First-principles data

| Crystal | Case | Theory | Calculated electronic band gap [eV] | measured |
|---|---|---|---|---|
| rutile-type ruthenium oxide | under an applied pressure of 3 GPa | DFT (PBE) | 0.00 | RuO2 (rutile, P42/mnm) at ambient pressure: band gap = 0 eV (metallic, no gap) |